At the GGA-PBEsol level, FLi$_2$O$_2$Rh [P$\bar{3}$m1] shows an elastic constant C33 of 145.8 GPa, an elastic constant C44 of 37.88 GPa, a Poisson's ratio (Hill average) of 0.305, a longitudinal speed of sound in a polycrystal of 5.709 km/s, a transverse speed of sound in a polycrystal of 3.025 km/s and an elastic Debye temperature of 482.7 K.
At the PET-OMat-S (machine-learned potential) level, HfTiN2 [Pmmn] shows a bulk modulus of 251 GPa.
At the GGA-PBEsol level, IrMg$_4$RhSn$_2$ [P$\bar{6}$m2] shows a volume of 19.0 Å³/atom.
At the OFR2 level, TaRu3RhAl3 [Amm2] shows a volume of 13.8 Å³/atom.